Calculated properties

ScB6 (No. 221) by r²SCAN => formation enthalpy -0.25 eV atom⁻¹
Ca2Ru5Ga9 (No. 139) by r²SCAN => formation enthalpy -0.47 eV atom⁻¹
Tl2PbO4 (No. 62) by r²SCAN => formation enthalpy -0.88 eV atom⁻¹
Ca3Mn2Si3O12 (No. 88) by r²SCAN+U => formation enthalpy -3.03 eV atom⁻¹
Cu2Ga2TeS3 (C2) by r²SCAN => formation enthalpy -0.58 eV atom⁻¹
wurtzite-stannite Cu2CdGeS4 by HSE => formation enthalpy -0.54 eV atom⁻¹
ThSbSe (P4/nmm) by r²SCAN+rVV10 => formation enthalpy -1.46 eV atom⁻¹
Ta7Cr6 (No. 166) by r²SCAN => formation enthalpy 0.08 eV atom⁻¹